Computed values

hybrid DFT (HSE06) predicts that interstitial H near the orthorhombic HfO₂(100)/amorphous Al₂O₃ interface (3.5 Å into the amorphous Al2O3 from interface 1, bonded to 1 O at charge +1, bonded to 2 Al at charge -1) (remark: one site in one model; a metastable level; this method missed its lab check; includes rebonding) has a vertical level for charge 0 → -1 above the VBM of orthorhombic HfO₂ of 5.18 eV, a Franck-Condon shift in the final state of the 0 → -1 charge transition of 2.71 eV, a vertical level for charge -1 → 0 above the VBM of orthorhombic HfO₂ of 0.48 eV, a Franck-Condon shift in the final state of the -1 → 0 charge transition of 1.99 eV and a configuration coordinate displacement ΔQ for the 0/-1 transition of 4.2 amu^½ Å.
hybrid DFT (HSE06) gives an O vacancy near the interface of orthorhombic HfO₂(100) on amorphous SiO₂ (5.8 Å into the orthorhombic HfO2 from interface 1, at a site bonded to 3 Hf) (remark: one site in one model; this method missed its lab check) a vertical level for charge +1 → 0 above the VBM of orthorhombic HfO₂ of 5.08 eV, a Franck-Condon shift in the final state of the +1 → 0 charge transition of 0.99 eV, a vertical level for charge 0 → +1 above the VBM of orthorhombic HfO₂ of 3.05 eV, a Franck-Condon shift in the final state of the 0 → +1 charge transition of 1.05 eV and a configuration coordinate displacement ΔQ for the +1/0 transition of 3.7 amu^½ Å.